Simulation summary

Formula  System  Functional  Remark  Result
Ge_2Si≡Ge• centre near the interface of SiO₂ on relaxed Si₀.₂₅Ge₀.₇₅(001)  0.5 Å into the Si0.25Ge0.75 from interface 2, total charge 0, reaction: Ge• + HCl → Ge-Cl + H  LC-ωPBE + transition-state theory with a kT/h prefactor  one path at one site in one model; a route with other bond changes is lower; not checked against measurements  log10 of the zero-point-corrected forward rate per second (at 125 °C) -2.5; log10 of the zero-point-corrected forward rate per second (at 400 °C) 4.0; log10 of the zero-point-corrected reverse rate per second (at 125 °C) 9.5; log10 of the zero-point-corrected reverse rate per second (at 400 °C) 11.1
regular Si-O bond in the near-interface region of SiO₂ on the polar surfaces of the 4H polytype of SiC (model 3)  0.2 Å into the amorphous SiO2 from interface 1, the Si face, (0001), of 4H-SiC against SiO2, total charge 0, reaction: Si-O + NH3 → Si-NH2 + H-O  r2SCAN + transition-state theory with a kT/h prefactor  one path at one site in one model; the bonds that change differ from those named; not checked against measurements  log10 of the zero-point-corrected forward rate per second (at 125 °C) -12.7; log10 of the zero-point-corrected forward rate per second (at 400 °C) -2.0; log10 of the zero-point-corrected reverse rate per second (at 125 °C) -0.7; log10 of the zero-point-corrected reverse rate per second (at 400 °C) 5.1
a Ga dangling bond (backed by two Sb and one O) near the interface of Al2O3 on Ga-terminated GaSb(001)  0.2 Å into the GaSb from interface 1, the upper cation-terminated (001) face of GaSb against Al2O3, total charge +1, reaction: Ga-H + H on an anion → bare Ga + H2  r2SCAN + transition-state theory with a kT/h prefactor  one path at one site in one model; the reactants have a lower arrangement; not checked against measurements  log10 of the zero-point-corrected forward rate per second (at 125 °C) 10.9; log10 of the zero-point-corrected forward rate per second (at 400 °C) 11.9
O vacancy in the near-interface region of SiO₂ on strained Si₀.₅Ge₀.₅(001) (matched to Si)  2.0 Å into the amorphous SiO2 from interface 1, total charge +1, reaction: among the atoms of Si-H-Si, a step that breaks Si-H and forms Si-Si and O-H  r2SCAN + transition-state theory with a kT/h prefactor  one path at one site in one model; a more direct path may be much lower; not checked against measurements  log10 of the zero-point-corrected forward rate per second (at 125 °C) -20.3; log10 of the zero-point-corrected forward rate per second (at 400 °C) -6.5
an N vacancy near the interface of pseudomorphic Al0.25Ga0.75N on GaN(0001)  4.2 Å into the GaN from interface 1, the Ga face, (0001), of GaN against Al0.25Ga0.75N, total charge +2, reaction: H in the N vacancy → the vacancy + H on a nearby anion  HSE06 + transition-state theory with a kT/h prefactor  one path at one site in one model; not checked against measurements  log10 of the zero-point-corrected forward rate per second (at 125 °C) -17.6; log10 of the zero-point-corrected forward rate per second (at 400 °C) -4.9
a Si dangling bond (backed by three O) near the interface of SiO2 on Si(110)  4.3 Å into the amorphous SiO2 from interface 2, total charge 0, reaction: Si-H + HF → Si-F + H2  r2SCAN+rVV10 + transition-state theory with a kT/h prefactor  one path at one site in one model; the reactants have a lower arrangement; not checked against measurements  log10 of the zero-point-corrected forward rate per second (at 125 °C) -1.2; log10 of the zero-point-corrected forward rate per second (at 400 °C) 4.8
near-interface Si-O bond in monoclinic HfO₂(001) on a-SiO₂  0.6 Å into the amorphous SiO2 from interface 2, total charge 0, reaction: Si-O + H2 → Si-H + H-O  HSE06 + transition-state theory with a kT/h prefactor  one path at one site in one model; the bonds that change differ from those named; not checked against measurements  log10 of the zero-point-corrected forward rate per second (at 125 °C) -26.9; log10 of the zero-point-corrected forward rate per second (at 400 °C) -10.4; log10 of the zero-point-corrected reverse rate per second (at 125 °C) 1.9; log10 of the zero-point-corrected reverse rate per second (at 400 °C) 6.6
a Ga dangling bond (backed by three N) near the interface of Al2O3 on Al0.25Ga0.75N(0001)  0.9 Å into the Al0.25Ga0.75N from interface 1, the Ga face, (0001), of Al0.25Ga0.75N against Al2O3, total charge 0, reaction: among the atoms of Ga-F + H2O, a step that breaks Ga-F, O-Al, Al-F and O-H and forms O-H, Al-O and Al-F  HISS + transition-state theory with a kT/h prefactor  one path at one site in one model; a more direct path may be much lower; the reactants have a lower arrangement; not checked against measurements  log10 of the zero-point-corrected forward rate per second (at 125 °C) 3.5; log10 of the zero-point-corrected forward rate per second (at 400 °C) 7.5
Ga dangling bond back-bonded to three As atoms near the Al₂O₃/In₀.₅Ga₀.₅As(110) interface  1.2 Å into the In0.5Ga0.5As from interface 1, the upper (110) face of In0.5Ga0.5As against Al2O3, total charge 0, reaction: Ga• + NH3 → Ga-NH2 + H  RPBE + transition-state theory with a kT/h prefactor  one path at one site in one model; the released atom ends up bonded, not free; not checked against measurements  log10 of the zero-point-corrected forward rate per second (at 125 °C) 2.5; log10 of the zero-point-corrected forward rate per second (at 400 °C) 7.0
normal Si-N bond in the near-interface region of the Si₃N₄/Si(001) stack  1.8 Å into the amorphous Si3N4 from interface 1, total charge 0, reaction: among the atoms of Si-N + H2O, a step that breaks Si-N and O-H and forms Si-O and N-H  RPBE + transition-state theory with a kT/h prefactor  one path at one site in one model; a more direct path may be much lower; not checked against measurements  log10 of the zero-point-corrected forward rate per second (at 125 °C) -1.1; log10 of the zero-point-corrected forward rate per second (at 400 °C) 4.8; log10 of the zero-point-corrected reverse rate per second (at 125 °C) -2.7; log10 of the zero-point-corrected reverse rate per second (at 400 °C) 3.9
an O vacancy near the interface of Al2O3 on GaN(0001)  4.8 Å into the amorphous Al2O3 from interface 1, the Ga face, (0001), of GaN against Al2O3, total charge +2, reaction: H in the O vacancy + H on a nearby anion → the vacancy + H2  HISS + transition-state theory with a kT/h prefactor  one path at one site in one model; not checked against measurements  log10 of the zero-point-corrected forward rate per second (at 125 °C) -1.8; log10 of the zero-point-corrected forward rate per second (at 400 °C) 4.5; log10 of the zero-point-corrected reverse rate per second (at 125 °C) 8.1; log10 of the zero-point-corrected reverse rate per second (at 400 °C) 10.3
V_O near the amorphous-Al₂O₃/ZnO(112̄0) interface  5.3 Å into the amorphous Al2O3 from interface 1, total charge +2, reaction: H in the O vacancy + H on a nearby anion → the vacancy + H2  HISS + transition-state theory with a kT/h prefactor  one path at one site in one model; the reactants have a lower arrangement; not checked against measurements  log10 of the zero-point-corrected forward rate per second (at 125 °C) 10.0; log10 of the zero-point-corrected forward rate per second (at 400 °C) 11.4
non-defective Si-O bond near the SiO₂-on-Al₀.₂₅Ga₀.₇₅N interface (polar faces)  1.4 Å into the amorphous SiO2 from interface 2, the N face, (000-1), of Al0.25Ga0.75N against SiO2, total charge 0, reaction: Si-O + H2 → Si-H + H-O  HSE06 + transition-state theory with a kT/h prefactor  one path at one site in one model; the bonds that change differ from those named; the reactants have a lower arrangement; not checked against measurements  log10 of the zero-point-corrected forward rate per second (at 125 °C) -24.7; log10 of the zero-point-corrected forward rate per second (at 400 °C) -9.1